Simulation summary

According to transition-state theory on rev-vdW-DF2//r²SCAN+rVV10, Hf(NO3)4 adsorbed on a full inhibitor layer of aniline (bound by aniline → C6H6N* + ½ H2; 1.9 per nm²) on bare Ru(0001) (1.57 nm² cell) (remark: not checked against measurements; with estimated vibrations) has an activation energy of non-dissociative desorption at 250 °C (Arrhenius) of 2.97 eV, a log10 of the rate coefficient for molecular desorption in s⁻¹ at 150 °C of -16.6, a log10 of the rate coefficient for molecular desorption in s⁻¹ at 250 °C of -9.8 and a log10 of the rate coefficient for molecular desorption in s⁻¹ at 350 °C of -5.2.

At the HSE06 (relaxed in HSE06) level, an interstitial O₂ molecule in 1:4:1 amorphous In-Ga-Zn oxide (ratio In:Ga:Zn) (void-adjacent site whose q = 0 configuration is triplet O₂ with neither O metal-bound) (remark: a learned potential made the glass; not checked against measurements, and a related check on crystals missed; one site in one model) shows an effective electron correlation energy (U) of -0.51 eV.

According to scalar-relativistic PBE0, an isolated neutral C–Fe atom pair (lowest-lying state found, measured from the free-atom dissociation limit) (remark: not checked against measurements) has an interaction energy ΔE_int at 1.4 Å of -2.826 eV.

At the HSE06 at r²SCAN's lattice level, the point defect Oᵢ in α-quartz silicon(IV) oxide (P3₂21) (C1-symmetric defect with net charge -1) shows a length of the shortest O–Si bond at the defect center of 1.705 Å.

According to ωB97M-V//ωB97X-D3(BJ), gaseous WCp2⁺ (quartet, cation of: bis(cyclopentadienyl)tungsten) (remark: the doublet is spin-contaminated, so the true gap may differ much) has a ΔE_el(quartet → doublet) of 0.54 eV.

According to harmonic transition-state theory on rev-vdW-DF2, scission of surface-bound CHCHCH into surface-bound C₂H₂ and CH on Mo(110) (remark: this method missed its lab check on barriers) has a log10(k_f/s⁻¹) at 200 °C of 11.2, a log10(k_f/s⁻¹) at 300 °C of 11.5, a log10(k_f/s⁻¹) at 400 °C of 11.7 and a log10 of the reverse rate constant in s⁻¹ at 300 °C, per site at unit coverages of 0.9.

According to B3LYP-D4/C-PCM with no outer waters, [Cu(C₃H₅NO₂S)(H₂O)]- in aqueous media (distorted T-shaped, singlet, ligand bound by 1 amine N and 1 thiol S; ligand, in any protonation state: L-cysteinate) has an oxygen–hydrogen bond length for the most positive hydrogen of 0.971 Å, a zero-point energy of 293.9 kJ mol⁻¹ and a CN of Cu of 3.

At the r²SCAN+rVV10 level, the reconstructed fluorinated monoclinic ZrO₂(1̄11) surface bearing F, after adsorption of 6.0 HF/nm² (1.33 nm² supercell) (remark: a rebuilt layer, which a real surface needn't reach; from a provisional projection) shows an average F–Zr ICOHP of added F bonded to 1 Zr of -6.50 eV and a mean ICOBI per F–Zr bond, added F with 1 Zr neighbours of 0.83.

According to r²SCAN+rVV10 with HSE06 band edges, the point defect Sb(Se) in 2H-tungsten(IV) selenide (μ_i = μ_i(pure element) for every species) (remark: not checked against measurements) has a defect formation energy with E_F halfway between the VBM and CBM of 1.88 eV and a favored charge state for the Fermi level at the gap center of -1 e.

According to r²SCAN+rVV10//rev-vdW-DF2, the reaction Ti(NH2)I* → Ti(NH2)* + I* on N/Ti-terminated TiN(100) (remark: the same calculation in rev-vdW-DF2 missed its lab check; the top lies below the separated reactants or products) has a forward activation barrier from the adsorbed reactant of 1.23 eV.

According to DFT-PBEsol, boron interstitial at a 71° mixed dislocation with Burgers vector b = 1/2⟨111⟩ in wolfram (W) (Im3̄m) (1/2⟨111⟩(110) slip system, dislocation line along ⟨111⟩, one defect every 8.2 Å along the dislocation) (remark: the same calculation in r2SCAN missed its lab check) has a binding energy to the dislocation (positive = attractive) of 2.90 eV.

According to rev-vdW-DF2, SiF₃CH₃ adsorbate on PtSi(011) with Si termination, indexed with axes b < a < c has an intra-adsorbate C–H bond length of 1.10 Å, an intra-adsorbate C–Si bond length of 1.83 Å and an intra-adsorbate Si–F bond length of 1.59 Å.